With vdW-DF2, we obtain for SrRh2Zn [R-3m] (remark: doubtful: it includes the strain energy of another functional's geometry) a formation energy of -0.44 eV per atom.

With HSE06, we obtain for zirconium-site niobium (NbZr) in C4Mo2TiZr [P-1] (sublattice concentration 1/4) a density of states within about 0.4 eV of the Fermi energy of 0.220 states/eV per atom.

Calculations on Bi2InSe4I [C2/m] with evGW@r²SCAN yield a calculated max. energy gap near EF of 2.095 eV and a calculated gap between the highest occupied and lowest unoccupied levels of 2.095 eV.

With PBEsol, we obtain for CoFeNi3Pt3 [C2/m] (remark: doubtful: the cell and its end members may not have kept one structure) a formation energy referenced to the Fm-3m phases of FeCoPt6 and FeCoNi6 of -27.04 meV atom⁻¹.

With HSE06, we obtain for the (11-20) BaIrO3 surface [P6_3mc] (11.4 Å thick film) (remark: doubtful) a workfunction of 4.56 eV.

Calculations on Zn4P2Sb3As3 [P1] with SG4 (remark: doubtful: it includes the strain energy of another functional's geometry) yield a formation energy of 0.08 eV per atom.

With HSE06, we obtain for neutral sulfur on the tellurium site (STe) in MoSTe [P-6m2] (54 atoms per supercell) a calculated gap between the highest occupied and lowest unoccupied levels of 0.042 eV.

With HSE06, we obtain for GaIn3N6Sc2 [P3m1] a cell parameter a of 3.217 Å and a c of 15.55 Å.

Calculations on Mg3BeGe4P8 [C2] with mBJ yield a directionally averaged hole effective mass (harmonic mean) of 0.406 m_0 and an optical transition energy (median) of 5.133 eV.

Calculations on Bi3Fe3O12PbTi [P1] with mBEEF (remark: not the ground state) yield a max. atomic spin moment ms of 4.079 μB.

Calculations on the (010) Mo6NbTaTi surface [Fmm2] (13.3 Å thick film) with HSE06 yield a density of states within about 0.2 eV of the Fermi energy of 0.653 states/eV per atom.

Calculations on the (10-10) Cu2GaRuSc4 surface [R-3m] (5.3 Å thick film) with PET-OMAD-S (machine-learned potential) yield an E_surf of 1.59 J m⁻².

With rev-vdW-DF2, we obtain for a 2D sheet of S2SnZn [Cm] (3-layer) (remark: doubtful) an ionisation energy of 5.98 eV.

With r2SCAN, we obtain for copper-site iron (FeCu) in chalcopyrite CuInSe2 (12.5% Fe substitution) a cell parameter a of 5.817 Å, a c of 11.68 Å, an average distance from the dopant site to its 4 nearest neighbors of 2.443 Å and a relative variation of the volume per atom of 0.586 %.

Calculations on the (010) CoNiTe4 surface [C2/m] (7.7 Å thick film) with PBEsol yield a calculated E_gap of 0.00 eV.

Calculations on FeBiO4 [Cmmm] with PET-OMat-S (machine-learned potential) yield an atomic volume of 12.7 A^3/atom.